Computed values

Q: What does rev-vdW-DF2 give for F at a subsurface interstitial site of Al-terminated RuAl(100) (weakest-bound of 7 F_ads per cell (9.8 nm⁻²) taken to its lowest-energy F_sub site ≤ 2.15 Å deep, the rest remaining F_ads)?
A: The vibrational frequency of F in the fixed host (lowest of three modes) is 177 cm⁻¹, the vibrational frequency of F in the fixed host (middle of three modes) is 198 cm⁻¹ and the vibrational frequency of F in the fixed host (highest of three modes) is 596 cm⁻¹.

Task: estimate the rev-vdW-DF2 result for the transition state for diffusion of F into the N-terminated ε-TaN(10-11) surface (1.2 F atoms/nm², between its most stable site on the surface and that up to 2.15 Å deep) (remark: rough, as the saddle is mainly a motion of other atoms; the saddle leads to a state with a displaced host atom).
Answer: vibrational frequency of F in the fixed host (lower of two modes across the path) 482 cm⁻¹ and vibrational frequency of F in the fixed host (higher of two modes across the path) 510 cm⁻¹